N at the Σ5 (310)[001] symmetric tilt grain boundary in bcc W, interstitial solute, areal density 3.15 nm⁻² / r2SCAN meta-GGA (remark: the solute changed the boundary's structure) / minimum N–W separation: 1.99 angstrom / nitrogen solute charge by Bader partitioning: -1.55 e / solute-induced expansion normal to the boundary (relative to the clean boundary): 0.18 angstrom
W2C (tungsten carbide) (space group P-31m), N_i center, other low-energy N position, neighbour shell 6 W/1 C, with host C displaced from ideal sites, 2.02 Å from the nearest ideal W site / r2SCAN meta-GGA / d_min(N-W): 2.09 angstrom / d_min(N-C): 2.63 angstrom / distance from N to the nearest C vacancy: 2.2 angstrom